DFT results

Compound; Symmetry; Functional; Result
Mg-In-Ga compound Mg7InGa5; Imm2; DFT (r2SCAN); "EFG tensor eigenvalue V_zz for In -6.32 ×10²¹ V/m²; EFG asymmetry (In) 0.43; size of the In NMR quadrupolar coupling C_Q 118 MHz; highest NQR transition frequency for In 19.4 MHz"
Ba-Y-Ni compound BaYNi10; Pmmm; DFT (r2SCAN); "EFG tensor eigenvalue V_zz for Ba 6.13 ×10²¹ V/m²; EFG asymmetry (Ba) 0.41; size of the Ba NMR quadrupolar coupling C_Q 35.0 MHz; highest NQR transition frequency for Ba 18.0 MHz; EFG tensor eigenvalue V_zz for Y 6.52 ×10²¹ V/m²; EFG asymmetry (Y) 0.16"
KNaNbOF5; P4/nmm; DFT (r2SCAN); "EFG tensor eigenvalue V_zz for K 0.44 ×10²¹ V/m²; EFG asymmetry (K) 0.00; size of the K NMR quadrupolar coupling C_Q 0.646 MHz; highest NQR transition frequency for K 0.323 MHz; EFG tensor eigenvalue V_zz for Na -0.67 ×10²¹ V/m²; EFG asymmetry (Na) 0.00"
strontium zinc manganese fluoride (SrZnMnF6); P312; r2SCAN+U; "EFG tensor eigenvalue V_zz for Sr -1.74 ×10²¹ V/m²; EFG asymmetry (Sr) 0.00; size of the Sr NMR quadrupolar coupling C_Q 12.8 MHz; highest NQR transition frequency for Sr 2.13 MHz; EFG tensor eigenvalue V_zz for Zn 0.62 ×10²¹ V/m²; EFG asymmetry (Zn) 0.00"
Mn2ZrF8·6H2O; C2/c; r2SCAN+U+rVV10; "EFG tensor eigenvalue V_zz for Mn -4.16 ×10²¹ V/m²; EFG asymmetry (Mn) 0.91; size of the Mn NMR quadrupolar coupling C_Q 33.2 MHz; highest NQR transition frequency for Mn 8.91 MHz; EFG tensor eigenvalue V_zz for Zr 5.63 ×10²¹ V/m²; EFG asymmetry (Zr) 0.29"
scandium molybdenum sulfide (ScMo6S8); P1; DFT (r2SCAN); "EFG tensor eigenvalue V_zz for Sc -4.65 ×10²¹ V/m²; EFG asymmetry (Sc) 0.41; size of the Sc NMR quadrupolar coupling C_Q 24.7 MHz; highest NQR transition frequency for Sc 5.21 MHz"
NaHCl2; R-3m; DFT (r2SCAN); "EFG tensor eigenvalue V_zz for Na 0.171 ×10²¹ V/m²; EFG asymmetry (Na) 0.00; size of the Na NMR quadrupolar coupling C_Q 0.431 MHz; highest NQR transition frequency for Na 0.215 MHz; EFG tensor eigenvalue V_zz for H 0.59 ×10²¹ V/m²; EFG asymmetry (H) 0.00"
Ti10Si3As3; P-62m; DFT (r2SCAN); "EFG tensor eigenvalue V_zz for Si 3.00 ×10²¹ V/m²; EFG asymmetry (Si) 0.77; EFG tensor eigenvalue V_zz for As 7.79 ×10²¹ V/m²; EFG asymmetry (As) 0.80; size of the As NMR quadrupolar coupling C_Q 58.6 MHz; highest NQR transition frequency for As 32.3 MHz"